{"compound": "Hf2Nb2S5Te3", "space_group": "Pm, #6", "system": "As incorporated on the Te sublattice (AsTe) (site 3 of 3), 1 in 6", "method": "MGGAC", "density of states within about 0.4 eV of the Fermi level [states/eV per atom]": 0.415}
{"compound": "MnFe6Ge6", "space_group": "P6/mmm", "system": "Ga substituting for Ge (site 1 of 3), 16.7% Ga", "method": "v2-sregTM", "density of states within about 0.4 eV of the Fermi level [states/eV per atom]": 0.587, "spin polarisation near the Fermi level [%]": -25.16, "net spin moment of the cell [μB]": 14.57, "largest spin moment on one atom [μB]": 3.672}
{"compound": "Pt2Sn3", "space_group": "P63/mmc", "method": "DFT-PBEsol", "density of states within about 0.4 eV of the Fermi level [states/eV per atom]": 0.332}
{"compound": "MgY2Rh4P3", "space_group": "C222", "method": "HISS", "density of states within about 0.4 eV of the Fermi level [states/eV per atom]": 0.265}
{"compound": "MgHfPtZn", "space_group": "F-43m, #216", "system": "neutral Hf on the Pt site (HfPt), 32-atom cell", "method": "SG4", "density of states within about 0.4 eV of the Fermi level [states/eV per atom]": 0.588}
{"compound": "Nb13W3", "space_group": "Amm2, #38", "system": "neutral vacancy on the W sublattice (VW) (next to 7 Nb and 1 W), 32-atom cell", "method": "DFT-r2SCAN", "density of states within about 0.4 eV of the Fermi level [states/eV per atom]": 1.109}
{"compound": "Ca5Cu2In", "space_group": "Fmmm", "method": "DFT-PBEsol", "density of states within about 0.4 eV of the Fermi level [states/eV per atom]": 0.691}
{"compound": "Fe3Co", "space_group": "P4/nmm", "system": "neutral Fe vacancy (site 1 of 3), 32-atom cell", "method": "DFT-PBEsol", "density of states within about 0.4 eV of the Fermi level [states/eV per atom]": 0.792, "spin polarisation near the Fermi level [%]": -12.52, "net spin moment of the cell [μB]": 71.11, "largest spin moment on one atom [μB]": 2.666}
{"compound": "La2Rh4GaSn3", "space_group": "C222, #21", "method": "r2SCAN+SOC", "density of states within about 0.4 eV of the Fermi level [states/eV per atom]": 0.667}
{"compound": "Ti2AlN", "space_group": "R3m, #160", "system": "neutral vacancy on the Ti sublattice (VTi) (site 1 of 2), 28-atom cell", "method": "MS-B86bl", "density of states within about 0.4 eV of the Fermi level [states/eV per atom]": 0.438}
{"compound": "Cu2SiTe3", "space_group": "Cm", "system": "neutral Cu-on-Si antisite, 30-atom cell", "method": "AM05", "density of states within about 0.4 eV of the Fermi level [states/eV per atom]": 0.338}
{"compound": "PbO2", "space_group": "Pnma, #62", "system": "Li incorporated on the Pb sublattice (LiPb), 1 in 8", "method": "MS-B86bl", "density of states within about 0.4 eV of the Fermi level [states/eV per atom]": 0.872}
{"compound": "FeBiO4", "space_group": "I41md", "method": "DFT-HSE06", "density of states within about 0.4 eV of the Fermi level [states/eV per atom]": 0.025, "spin polarisation near the Fermi level [%]": 92.67, "largest spin moment on one atom [μB]": 4.201}
{"compound": "Al4Hf2ZrC6", "space_group": "R3m, #160", "system": "neutral vacancy on the C sublattice (VC) (site 1 of 6), 52-atom cell", "method": "DFT-PBEsol", "density of states within about 0.4 eV of the Fermi level [states/eV per atom]": 0.178}
{"compound": "W3GeSi5", "space_group": "Fmm2, #42", "system": "Nb incorporated on the W sublattice (NbW) (next to 3 Ge and 7 Si), 16.7% Nb", "method": "MS-B86bl", "density of states within about 0.4 eV of the Fermi level [states/eV per atom]": 0.214}
{"compound": "CaAu2Al", "space_group": "P6_3/mmc, #194", "method": "mBEEF", "density of states within about 0.4 eV of the Fermi level [states/eV per atom]": 0.362}